{"formula": "Sr2HgGa", "sg": "Fm-3m", "case": "(110) surface", "xc": "DFT-r2SCAN", "remark": "on (110), N next to Sr, H to Ga and Sr", "DFT-r2SCAN reaction barrier for NH3 dissociation starting from the free molecule and clean surface [eV]": 0.23, "dissociation barrier of adsorbed NH3 (r2SCAN) [eV]": 0.92, "r2SCAN transition-state energy for NH3 dissociation [eV]": 0.23, "E_ads(dissociated NH3, adjacent fragments, r2SCAN) [eV]": -1.11}
{"formula": "LiCdAlF6", "sg": "P6322", "xc": "r2SCAN+rVV10", "atomic volume [A^3/atom]": 11.2}
{"formula": "Pr4Th6H6Se15", "sg": "P6_3/m", "xc": "DFT-r2SCAN", "heat of formation [eV/atom]": -1.81}
{"formula": "Tm3Bi13O24", "sg": "P1", "xc": "DFT-r2SCAN", "bulk modulus [GPa]": 52}
{"formula": "Ge2Se3(0001) surface", "sg": "R-3m", "case": "slab: large", "xc": "RPBE", "adsorption energy of atomic oxygen at the GGA-RPBE level [eV]": 2.34, "RPBE-calculated adsorption energy E_ads for OOH [eV]": 4.06, "RPBE adsorption energy of O relative to that of OOH [eV]": -1.72}
{"formula": "ThOs2Si(010) surface", "sg": "Cmcm", "xc": "RPBE", "remark": "on the Th side of (010), next to Os and Th", "RPBE activation energy for N2* dissociation [eV]": 0.43, "RPBE energy of N2 fragments coadsorbed on neighboring sites [eV]": -1.66}
{"formula": "Sc2V5O8", "sg": "Immm", "xc": "DFT-HSE06", "computed energy band gap [eV]": 2.64}
{"formula": "CaAl2SiO6", "sg": "P-1", "xc": "DFT-r2SCAN", "heat of formation [eV/atom]": -3.29, "experimental value": "CaAl2SiO6 (Ca-Tschermak, C2/c): formation enthalpy -3296.6 kJ/mol, or -3.4167 eV/atom (298 K, calorimetry)"}
{"formula": "YAg2SnTe4", "sg": "R-3m", "case": "(01-18) surface, slab: large", "xc": "the study of adsorption in BEEF-vdW (on RPBE's structures)", "σ_BEEF-vdW(ΔE_ads(H)) [eV]": 0.11, "BEEF-vdW ensemble standard deviation of the CO adsorption energy [eV]": 0.15, "BEEF-vdW ensemble uncertainty in the adsorption energy difference between H and CO [eV]": 0.16}
{"formula": "BaMgI4", "sg": "I4_1/a", "xc": "r2SCAN+rVV10", "density ρ [g/cm^3]": 4.42, "ΔE vs. competing phases [meV per atom]": 47, "E_coh per atom [eV/atom]": 3.25}
{"formula": "sillenite-type Bi12TiO20", "xc": "G₀W₀@r2SCAN (with r2SCAN's spin-orbit coupling added)", "computed smallest direct gap from G0W0 with spin-orbit coupling [eV]": 3.74, "computed minimum direct gap minus fundamental gap from G0W0 with spin-orbit coupling [eV]": 0.32}
{"formula": "LiAgZnGaAlS5", "sg": "P2_1", "xc": "DFT-HSE06", "net magnetization [Bohr magnetons per atom]": 0.00}